- Y₆AsBi₃Sb₂ (C2), -1.5% uniaxial deformation along [100]: DFT-PBEsol electronic DOS in a window of about ±0.4 eV centered on the Fermi energy 0.182 states/eV per atom, energy relative to the unstrained structure 1.430 meV atom⁻¹, uniaxial normal stress (compression negative) -1.040 GPa
- PbZrSn₂O₆ (P4mm): MACE-MPA-0 (machine-learned potential) formation energy per atom -2.02 eV/atom
- Hg₂Au₂Ba₃Sb₄ (P3̄m1): PET-OMAD-S (machine-learned potential) lowest optical-branch frequency at the BZ center (negative for an imaginary mode) 20.05 cm^-1
- MoW₄TaAs₆ (P3m1), -1.6% uniaxial deformation along [0001]: DFT-PBEsol electronic DOS in a window of about ±0.4 eV centered on the Fermi energy 0.970 states/eV per atom, energy relative to the unstrained structure 3.411 meV atom⁻¹, uniaxial normal stress (compression negative) -3.752 GPa
- PtFeCaSi₂ (I4̄m2): DFT (r2SCAN) volume per atom 16.2 A^3/atom
- CaRuPb2O6 (R-3): hybrid DFT (HSE06) magnetic moment 0.20 μB/atom
- InCuSrS₃ (Cmcm): DFT-PBEsol average electron effective mass 0.19 m₀
- Al₂In₆Sb₃As₅ (R3m): PET-OMat-S (machine-learned potential) volume per atom 30.6 A^3/atom